Computed values

| Crystal | Space group | Theory | Incompressibility [GPa] | expt. |
|---|---|---|---|---|
| Li2SrGeO4 | I-42m, #121 | r2SCAN meta-GGA | 92 | - |
| TiWB2 | Amm2, #38 | r2SCAN meta-GGA | 294 | - |
| MgTaOs2 | Fm-3m, #225 | r2SCAN meta-GGA | 245 | - |
| La3Zn4Ga4 | Immm | r2SCAN meta-GGA | 72 | - |
| ilmenite FeTiO3 | - | r2SCAN meta-GGA | 200 | bulk modulus = 177 GPa (ilmenite, K' fixed at 4, high-pressure X-ray diffraction) |
| InAlN2 | P3m1, #156 | r2SCAN meta-GGA | 168 | - |
| Sr2GeN2 | Cmce | r2SCAN meta-GGA | 67 | - |
| ScCoGa5 | P4/mmm, #123 | r2SCAN meta-GGA | 105 | - |
| Mg3Pd4Bi | Im-3m, #229 | r2SCAN meta-GGA | 104 | - |
| Ba2Mo3O10 | C2/m, #12 | r2SCAN+rVV10 | 120 | - |
| BaAg2SnS4 | I222, #23 | r2SCAN meta-GGA | 38 | - |
| Ta6Nb5Rh | Immm, #71 | r2SCAN meta-GGA | 199 | - |
| RhGa5 | I4/mcm | r2SCAN meta-GGA | 97 | - |
| Al2Sn2O7 | C2/c, #15 | r2SCAN+rVV10 | 114 | - |
| Mg3Mn2O7 | Cmc2_1, #36 | r2SCAN+U | 188 | - |
| Pr5As4S | I4/m, #87 | r2SCAN meta-GGA | 76 | - |
| Sb4TeS2 | R-3m | r2SCAN+D4 | 35 | - |
| CdIn2SnAs4 | I-42m, #121 | r2SCAN meta-GGA | 56 | - |
| YNi2Ga5 | Immm, #71 | r2SCAN meta-GGA | 108 | - |
| Ca5Sn2As6 | Pbam, #55 | r2SCAN+rVV10 | 50 | - |
| LiCa3Ga3 | C2/m, #12 | r2SCAN meta-GGA | 37 | - |
| cubic Laves phase HoPt2 | - | r2SCAN meta-GGA | 184 | - |
| Mn3MoO6 | R-3, #148 | r2SCAN+U | 135 | - |
| In3Se4 | Fd-3m, #227 | r2SCAN+rVV10 | 56 | - |